Computed values

Formula & Case & Theory & Remark & Result \\
\hline
H-saturated Si(100)-2×1 (two H per dimer, one on each Si) & reaction Si-H* + InEt3 → Si-InEt2* + C2H6 (ligand exchange on a hydrogen-ended surface), A_cell = 1.18 nm² & rev-vdW-DF2//r2SCAN+rVV10 & not checked against measurements & E(pre-reaction complex) − E(surface) − E(gas-phase reactant) -0.69 eV; ΔE_rxn (separated reactants → separated products) -1.32 eV; net energy change from isolated reactants to isolated products at the most favorable site examined -1.45 eV; ΔE (separated reactants → adsorbed products, before desorption) -1.63 eV; ΔE for desorption of the volatile product 0.31 eV \\
α-cristobalite SiO2(101) with 4.9 single silanols per nm² & reaction O-GaEt(OH)* + H2O → O-Ga(OH)2* + C2H6 (co-reactant's ligand exchange; following O-H* + GaEt3 → O-GaEt2* + C2H6 and then O-GaEt2* + H2O → O-GaEt(OH)* + C2H6; the grafted Ga is bonded to one O and one OH of the surface), 1.63 nm² cell & HSE06-D3(BJ)//r2SCAN+rVV10 with a ωB97M-V cluster correction & not checked against measurements; includes a rearrangement of the surface & E(pre-reaction complex) − E(surface) − E(gas-phase reactant) -0.99 eV \\
Ge(100) (2×1) surface with two H per dimer, one on each dimer atom & reaction Ge-H* + Hf(NEtMe)4 → Ge-NEtMe* + HfH(NEtMe)3 (ligand's swap with surface hydrogen), in-plane supercell area 1.28 nm² & ωB97M-V//r2SCAN+rVV10 & not checked against measurements & adsorption energy before reaction, E(adsorbed) − E(separated) -1.02 eV; ΔE_rxn from the separated reactants to the separated products 0.72 eV; reaction energy ΔE, separated reactants → adsorbed products (before desorption) -0.47 eV; energy cost of desorbing the gaseous product from the surface 1.18 eV \\
β-Si3N4(0001) with 6.0 NH2 and 6.0 NH per nm² & etch step (*N)2(*NH)Ge(NH2) + HCl(g) → (*N)2(*NH)GeCl + NH3(g) (HCl replacing NH2; Ge in place of the reacting Si atom), 1.50 nm² cell & rev-vdW-DF2//r2SCAN+rVV10 & not checked against measurements; a proton is already shared or passed in the adsorbed state & E_ads = E(surface + reactant) − E(surface) − E(reactant) -1.01 eV \\